First-principles data

## Sc6Zr2Ti in P42/mnm
r2SCAN results
worst-axis ρ0λ: 31.1 ×10⁻¹⁶ Ω m²